initially bare Mo(110), then modified (added S: 7.2 per nm²), recoil ejection of MoS from the surface, kick along the outward normal to the group MoS as a whole with ligands that it shared with its neighbours, which has 10 Mo-Mo, 1 Mo-S and 3 S-Mo bonds to the surface and whose Mo lies 1.72 Å below the highest atom, 0.84 nm² cell at 0 K, one trajectory after a recoil of 11.58 eV
functional: r2SCAN molecular dynamics
force pulling the MoS back (at 134.19 fs): 1.06 eV/Å
force pulling the MoS back (at 167.7 fs): 0.72 eV/Å
force pulling the MoS back (at 205.92 fs): 0.43 eV/Å
force pulling the MoS back (at 244.14 fs): 0.27 eV/Å